DFT results

Mo(CH$_{2}$CHCH$_{2}$)* → Mo(CH$_{2}$CCH$_{2}$)* + H* on Mo(321) | RPBE//rev-vdW-DF2 | reaction barrier measured from the adsorbed reactant 1.01 eV
elementary step SiHOC(CH$_{3}$)(CHC(CH$_{3}$)(O))(ads) → acac(ads) + SiH(ads) on the Ru(10-11) surface, acac: acetylacetonate | optB88-vdW//rev-vdW-DF2 (remark: the same calculation in rev-vdW-DF2 missed its lab check) | reaction barrier measured from the adsorbed reactant 0.39 eV
CH$_{3}$CH$_{2}$CH$_{2}$CH$_{2}$* → CH$_{3}$CH$_{2}$CHCH$_{2}$* + H* on Rh(111) | rev-vdW-DF2 (remark: this method missed its lab check) | reaction barrier measured from the adsorbed reactant 0.32 eV
H$_{2}$O* → OH* + H* on Ir(111) already carrying 9.7 × 10¹⁴ O adatoms/cm², 1.03 nm² cell | r2SCAN+rVV10//rev-vdW-DF2 (remark: the same calculation in rev-vdW-DF2 missed its lab check on clean surfaces' barriers; the layer rearranges into a higher form than its reference, and a lower one may exist; the search may have missed a lower arrangement of the layer) | reaction barrier measured from the adsorbed reactant 1.32 eV | reverse barrier referenced to the products adsorbed separately 0.35 eV | apparent activation energy relative to the gas-phase reactant 0.78 eV | difference in gas-referenced transition-state energy between the covered and clean surfaces (covered − clean) 0.62 eV
decomposition of H$_{2}$O* into OH* and H* over Si/Ti-terminated TiSi$_{2}$(131) in the C54 phase (lattice constants ordered a < b < c) | optB88-vdW//rev-vdW-DF2 (remark: the same calculation in rev-vdW-DF2 missed its lab check) | reaction barrier measured from the adsorbed reactant 0.47 eV | apparent activation energy relative to the gas-phase reactant -0.67 eV